First-principles data

Q: What does binary-encounter-Bethe (BEB) theory on G0W0 levels//ωB97X-D3(BJ) give for gaseous GaCl2(NH2) (name: amidodichlorogallium) (remark: not checked against measurements)?
A: The electron energy at the peak of the ionisation cross section is 74 eV.